First-principles data

monoclinic C10H10AuN2O2S8 in P21/c by r2SCAN+rVV10 -> colour CIELAB (L*) 50, colour CIELAB (a*) 9, colour CIELAB (b*) -4, colour CIELAB (C*) 10
monoclinic Li3Pb2PaSe6 in C2/m by r2SCAN+rVV10 shifted to the HSE06 gap -> refractive index at 589 nm (nearly perpendicular to the ab plane) 2.87, refractive index at 589 nm (along b) 3.10, refractive index at 589 nm (at 4° from a) 3.11
tetragonal MnFeSe2 in P-4m2 by r2SCAN+rVV10 -> hole mass (in the ab plane) 5.6 m_e, hole mass (along c) 7.3 m_e
monoclinic NaPuO2 in C2/c by DFT-r2SCAN -> mean electron effective mass 6.80 m_e
monoclinic Au3Sn3Sb in P21/m by DFT-r2SCAN -> mean Bader charge (Au) -0.75 e, mean Bader charge (Sn) 0.68 e, mean Bader charge (Sb) 0.20 e
trigonal RbLiPbCl6 in P312 by DFT-HSE06 -> computed least direct gap 2.94 eV, computed band gap with spin-orbit coupling 2.91 eV, computed least direct gap with spin-orbit coupling 2.92 eV
monoclinic Ca2MgIr2 in C2/c by DFT-r2SCAN -> states at the Fermi level per eV per atom of its element (Ca 3d) 0.23, states at the Fermi level per eV per atom of its element (Ir 5d) 0.57
orthorhombic LuSc2Pd4Si4 in Immm by DFT-r2SCAN -> colour CIELAB (L*) 75, colour CIELAB (a*) -1, colour CIELAB (b*) 3, colour CIELAB (C*) 3
monoclinic Ca2Pt2In in C2/c by DFT-r2SCAN -> computed band gap with spin-orbit coupling 0.00 eV
orthorhombic Y2NbRu3 in Cmmm by DFT-r2SCAN -> mean interband ε2 from 800 to 2500 nm 28
monoclinic Ba2Pd6PtSb in C2/m by DFT-r2SCAN -> formation energy -0.57 eV/atom
cubic LaAu4As in F-43m by DFT-r2SCAN -> wavelength (dip in reflectance) 600 nm, reflectance (dip in reflectance) 52 %
orthorhombic Sc3RhGaAl2Sn2 in Amm2 by DFT-r2SCAN -> field gradient Vzz (Rh) -2.32 ×10²¹ V/m², field gradient's asymmetry (Rh) 0.14, field gradient Vzz (Ga) -8.01 ×10²¹ V/m², field gradient's asymmetry (Ga) 0.13, quadrupole coupling size (Ga) 33.1 MHz, highest NQR line (Ga) 16.6 MHz
tetragonal Y3Ir2Au in P4/mmm by DFT-r2SCAN -> computed band gap with spin-orbit coupling 0.00 eV
trigonal Cm2SiCl2 in P-3m1 by r2SCAN+rVV10 -> computed band gap 0.20 eV
orthorhombic CoNi2Cu in Pmmm by DFT-r2SCAN -> states at the Fermi level per eV per atom of its element (Co 3d) 1.01, states at the Fermi level per eV per atom of its element (Ni 3d) 0.59, states at the Fermi level per eV per atom of its element (Cu 3d) 0.20
monoclinic Rb2TiSi6O15 in Cc by r2SCAN shifted to the HSE06 gap -> refractive index at 589 nm (at 6° from a) 1.61, refractive index at 589 nm (along b) 1.62, refractive index at 589 nm (nearly perpendicular to the ab plane) 1.62
rhombohedral Hf2V3Mo in R-3m by DFT-r2SCAN -> plasma frequency 3.41 eV, rms Fermi velocity 2.41 ×10⁵ m/s, resistivity times mean free path 10.8 ×10⁻¹⁶ Ω m², lowest plasma frequency 3.22 eV, highest plasma frequency 3.75 eV, resistivity times mean free path along best axis 8.63 ×10⁻¹⁶ Ω m²
Ti7Sn3O20 in Cmmm by DFT-r2SCAN -> distance to the next valence band 0.05 eV
Tm3Mn3Ga2Si in P-62m by DFT-r2SCAN -> plasma frequency 1.80 eV, rms Fermi velocity 2.30 ×10⁵ m/s, resistivity times mean free path 39.1 ×10⁻¹⁶ Ω m², lowest plasma frequency 0.85 eV, highest plasma frequency 2.88 eV, resistivity times mean free path along best axis 15.9 ×10⁻¹⁶ Ω m²
monoclinic K3Cr2VTe6 in C2/m by r2SCAN+rVV10 -> nearest neighbours (Cr–Te) 2.78 Å, nearest neighbours (V–Te) 2.80 Å, nearest neighbours (K–Te) 3.43 Å
tetragonal ZrPd15In4 in P4/mmm by DFT-r2SCAN -> states at the Fermi level 0.59 per eV per atom
monoclinic Tl3CrF6 in P21/c by r2SCAN+U shifted to the HSE06 gap -> onset of direct absorption at 1 per μm 4.77 eV, computed onset above band gap 0.33 eV, onset of direct absorption at 10 per μm 5.95 eV, direct absorption at 589 nm 0.00 per μm, efficiency of an ideal solar cell 0.5 μm thick by direct absorption 0.0 %
antiperovskite Ce3AlN by DFT-r2SCAN -> plasma frequency 2.51 eV, rms Fermi velocity 2.04 ×10⁵ m/s, resistivity times mean free path 24.0 ×10⁻¹⁶ Ω m², spin polarisation of current -76 %